DFT results

Compound; Space group; Case; Method; Result
the third transition state in the aqueous cleavage of the Ti-O bond of Ti(OH)F2-OTi(OH)3 (a cluster model of TiO2) by HF2⁻; -; "3 further explicit waters, etchant at 1 mol/L, a path on which the metal first binds the new group; at this point: 2 H transfers"; B3LYP-D4/C-PCM; "Ti-O bond distance (bond to the leaving group) 1.737 Å; imaginary-mode frequency νi (magnitude) 754 cm⁻¹"
transition state in the aqueous cleavage of the Ti-O bond of TiF3-OSi(OH)3 (a cluster model of a silicate of Ti) by acid hydrolysis with H3O⁺; -; "3 further explicit waters, etchant at 1 mol/L, hydrolysis; at this point: Ti-O breaks"; B3LYP-D4/C-PCM; "Ti-O bond distance (bond to the leaving group) 3.015 Å; imaginary-mode frequency νi (magnitude) 65 cm⁻¹"
first intermediate in the aqueous cleavage of the Ti-O bond of TiF3-OSi(OH)3 (a cluster model of a silicate of Ti) by H2O2 (keeping its O-O bond); -; "3 further explicit waters, etchant at 1 mol/L, a path on which the metal first binds the new group; at this point: with the bond whole and a new group other than water on the metal"; B3LYP-D4/C-PCM; Ti-O bond distance (bond to the leaving group) 1.822 Å
RuAl; Pm-3m; Ti-O pair (Ti on Al's site and interstitial O), CsCl type structure, 108-site supercell; DFT-r2SCAN; Ti–O separation in the most stable configuration found 1.92 Å